First-principles data

Task: estimate the DD-r2SCAN result for the H–Mg complex (H_i–Mg_Si) in beta-Si3N4 (M_tot = 1 μ_B at q = 0, M_tot = 0 μ_B at q = -1, metastable state at q = 0).
Answer: ΔQ in the one-dimensional configuration coordinate diagram (0/-1) 1.11 amu^½ Å and largest atom displacement on changing charge state, 0/-1 0.10 Å

Q: What does HISS give for C on O's site in HfO2 (Pca21) (on the O site with 4 Hf neighbours at a mean 2.18 Å, net spin 1 μB at charge +3 and 0 μB at charge +2) (remark: it has rearranged away from the named sites)?
A: The ΔQ in the one-dimensional configuration coordinate diagram (+3/+2) is 2.93 amu^½ Å and the largest atom displacement on changing charge state, +3/+2 is 0.16 Å.